First-principles data

| formula | space group | functional | formation energy [eV per atom] |
|---|---|---|---|
| Mn6AlBSb | P-6 | DFT (PBE) | -0.02 |